DFT (PBEsol) predicts that W$_{5}$Cu (Cmmm, #65) (remark: without LO-TO splitting) has a top optical phonon of 207 cm-1. r2SCAN+rVV10 predicts that LiFeO$_{6}$Cl (P312, #149) has a computed band gap of 0.44 eV.